rutile TiO2 (P42/mnm), Ru on Ti's site, charge +2, spin 1, about C2 symmetry, nucleus: Ti with 6 O at 1.89 to 2.13 Å, 3.66 Å from the atom with the most spin, mean of 2 alike; DD-PBE0 on HSE06 geometries (remark: not checked against measurements; the sign means little, as η is near 1); quadrupole coupling eQVzz/h of ⁴⁷Ti 24.1 MHz